Simulation summary

With PET-OMat-S (machine-learned potential), we obtain for rhombohedral Lu2SiSe (#166) a second-order elastic constant C44 of 59.66 GPa, a VRH Poisson's ratio of 0.239, a polycrystalline longitudinal sound velocity of 3.943 km/s, a transverse wave speed cT in a polycrystalline solid of 2.309 km/s and a Debye temperature from elastic wave velocities of 266.9 K. With DFT-PBEsol, we obtain for Mn4P3 (C2/m) (remark: doubtful: the run may have ended in a false, metastable or unconverged electronic or spin state) a net spin moment of 0.76 μ_B/atom. Calculations on monoclinic FeCo3Au3 (#8) (-3% uniaxial deformation along [100]) with DFT-r2SCAN yield an atomic volume of 14.1 A^3/atom. With SevenNet-l3i5 (machine-learned potential), we obtain for rhombohedral Hg5S3SeTe (#160) a lowest q = 0 optical phonon frequency ν_opt (minus sign if imaginary) of -99.72 cm⁻¹. Calculations on tetragonal CeYNi2Bi2 (#115) with DFT-PBEsol yield a degree of spin polarisation around EF of 77.53 % and a maximum local spin moment of 0.678 μB. With DFT-HSE06, we obtain for TiNiSi3 (Cmmm) an electronic DOS in a window of about ±0.2 eV centered on the Fermi energy of 0.194 states/eV per atom. Calculations on monoclinic AlBN2 (#12) with r²SCAN+rVV10 yield a computed minimum direct energy gap of 3.471 eV. Calculations on orthorhombic HgBrI (#36) (2 GPa) with HSE06+D3 (remark: doubtful: two programs disagree under rev-vdW-DF2) yield a mean distance to the closest neighbouring atom of 2.548 Å. With GFN1-xTB (tight binding), we obtain for WSSe (Pm) (+1.5% uniaxial strain along [001]) (remark: doubtful: it relaxed to a cell whose proportions differ from the given one's by over 8%) a harmonic average of the effective mass of holes over crystal directions of 0.815 mₑ, an energy relative to the unstrained structure of 0.921 meV per atom and a uniaxial tensile stress (negative in compression) of 1.056 GPa. Calculations on orthorhombic V5AuC2 (#71) with DFT-HSE06 yield an atomic volume of 11.5 A^3/atom. Calculations on Ag5Se2Cl (C2/m) with DFT-PBEsol (remark: doubtful: it relaxed to a cell whose proportions differ from the given one's by over 8%) yield a harmonic average of the effective mass of holes over crystal directions of 0.581 mₑ. With GLLB-SC, we obtain for orthorhombic ordered Mg0.4Zn0.6S (#44) (-1% uniaxial deformation along [010]) a computed minimum direct energy gap of 4.318 eV. Calculations on tetragonal RuRhCo2Al4 (#139) with SevenNet-l3i5 (machine-learned potential) yield a formation energy of -0.77 eV/atom. Calculations on triclinic CaAgAuSiTe3Se (#1) with DFT-HSE06 yield a computed minimum direct energy gap of 1.748 eV and a harmonic average of the effective mass of holes over crystal directions of 0.562 mₑ. With DFT-PBEsol, we obtain for tetragonal TiFe2Al (#123) (remark: without LO-TO splitting) a maximum zone-center phonon frequency (no LO-TO splitting) of 365 cm⁻¹. With DFT-PBEsol, we obtain for hexagonal silver hydrogen difluoride (#194) (remark: doubtful) a harmonic average of the effective mass of holes over crystal directions of 5.109 mₑ.